{"formula": "La2Ni2I", "sg": "C2/m, monoclinic", "xc": "r²SCAN", "V/N [Å^3/atom]": 26.5}